formula	space group	case	theory	remark	result
Hf2Ir2Co2ZnIn	P-4m2, #115	-	DFT-PBEsol	-	D_calc 14.36 g/cm3; mean nearest-neighbour distance 2.677 Å; average distance d_avg from In to the 8 nearest atoms 2.722 Å; average distance d_avg from Zn to the 8 nearest atoms 2.664 Å
Mn12Si3Ge	Pm-3m, #221	-	PBEsol+DMFT	-	long-time d-shell moment in the paramagnet (maximum over sites) 2.297 Bohr magnetons; largest instantaneous d-electron local moment 2.745 Bohr magnetons
Pt3Si	I4/mcm	-	DFT-HSE06	-	calculated bandgap energy 0.00 eV
Ti4SnPN2	P-6m2, #187	(11-20) surface, 4.7 Å thick film	PET-OMat-S (machine-learned potential)	-	surface formation energy 1.67 J m⁻²
La3PdGa3Ge2	P-62m, #189	(10-10) surface, 12.5 Å thick film	MACE-MPA-0 (machine-learned potential)	-	surface formation energy 0.79 J m⁻²
PbB2ZrO6	R-3, #148	neutral B_i, vs. pure elements, 30 atoms/cell	BEEF-vdW	doubtful: it includes the strain energy of another functional's geometry	defect formation energy 4.12 eV
Cd4ZnSeTe4	Cm, #8	(010) surface, 8.9 Å thick film	DFT (LDA)	-	ionisation energy 5.56 eV
TiTa2Ru4Al	-	(110) film, about 9 Å thick, with Ga for the outermost Al	SOGGA	-	electron work function 4.55 eV
GaB2P2Sb	P3m1, #156	(11-20) surface, 9.0 Å thick film	r²SCAN+D4	-	electron affinity (EA) 4.52 eV
CaTiF6	Fm-3m, #225	(110) surface, 11.6 Å thick film	DFT-r2SCAN	-	ionisation energy 9.15 eV
Co4Pt5Ni	P4/mmm	-	EAM (force field)	without LO-TO splitting	highest Γ-point phonon frequency 245 cm⁻¹
Zn2HfSiO6	R3, #146	-	HSE06+BSE	-	refractive index at 589 nm including excitonic effects 2.088
Ag2CuPS4	I-4, #82	(100) surface, 13.8 Å thick film	DFT-PBEsol	-	surface formation energy 0.43 J m⁻²
Cs2AuH5	I4mm	-	HSEsol	-	calculated bandgap energy 2.26 eV
Hf3Zr3CN5	Pmm2, #25	As_N (site 3 of 5), 1 out of 10	DFT-PBEsol	-	average DOS within approximately ±0.4 eV of the Fermi level 0.297 states/eV per atom
AgSbTe2	Fd-3m, #227	-	DFT-r2SCAN	-	unit-cell edge length a 12.19 Å